Calculated properties

Formula  Space group  System  Theory  Directionally averaged hole effective mass (harmonic mean) [m_e]
Pb3TeSeI2  #8  -  DFT-r2SCAN  0.433
PSF3 (thiophosphoryl fluoride)  #31  at 8 GPa  rev-vdW-DF2  1.367
Cu2HgSiS4  #121  -  OFR2  0.371
NaNbS2  #187  -1% biaxial strain in the (0001) plane  DFT (LDA)  0.662